DFT results

Within r2SCAN+rVV10, Cs₂Sc₄O₇ [C2/m, monoclinic] is found to have a ρ_calc of 4.58 g/cc, an E_compound − E_competing phases of 11 meV atom⁻¹ and a cohesive energy per atom of 6.28 eV per atom.